Calculated properties

Al2 Ca4 O11 Si2 (space group No. 5), neutral Si vacancy (V<sub>Si</sub>), Si-rich by r²SCAN -> E<sub>f</sub> 12.5 eV
barium nickel iridium oxide (Ba<sub>3</sub>NiIr<sub>2</sub>O<sub>9</sub>) (space group No. 194), (10-10) surface plane, top layer half a plane of Ba<sub>2</sub>Ni<sub>2</sub>, then O by r²SCAN -> WF 3.5 eV
C14 MoBe<sub>2</sub>, (10-10) surface plane, top layer half a plane of Be, then 2 Be and Mo<sub>2</sub>Be by r²SCAN -> outward displacement of the outermost Be atoms relative to the slab centre -0.17 Å
Bi2 O6 S1 (space group No. 15), Ni substituting for Bi (Ni<sub>Bi</sub>) by r2SCAN with HSE06 band edges (remark: further charges may be stable) -> (−1/−2) defect level above the top of the valence band 3.31 eV, (−1/−2) defect level below the bottom of the conduction band 0.72 eV, (−2/−3) defect level above the top of the valence band 3.58 eV, (−2/−3) defect level below the bottom of the conduction band 0.45 eV
GdV<sub>0.5</sub>Fe<sub>0.5</sub>O<sub>3</sub> (space group No. 62), chemically disordered alloy by r2SCAN+U -> ΔE<sub>f</sub> -3.0 eV/atom
calcium tin oxide (space group No. 62), Ca vacancy (V<sub>Ca</sub>) by r2SCAN with HSE06 band edges (remark: further charges may be stable) -> FWHM at 300 K of the luminescence from electron capture by a centre of charge -1 0.63 eV
anatase (titania), Y substituting for Ti paired with F substituting for O (Y<sub>Ti</sub>–F<sub>O</sub>) by r²SCAN -> association energy (energy cost of separating the pair) for F<sub>O</sub><sup>+1</sup> + Y<sub>Ti</sub><sup>0</sup> → (F<sub>O</sub>-Y<sub>Ti</sub>)<sup>+1</sup> 0.39 eV, association energy (energy cost of separating the pair) for F<sub>O</sub><sup>+1</sup> + Y<sub>Ti</sub><sup>-1</sup> → (F<sub>O</sub>-Y<sub>Ti</sub>)<sup>0</sup> 0.48 eV
strontium calcium rhodium oxide (Sr<sub>3</sub>CaRhO<sub>6</sub>) (space group No. 167), (11-20) surface plane, top layer 2 Sr, then 2 O by r²SCAN -> specific surface energy 1.0 J/m2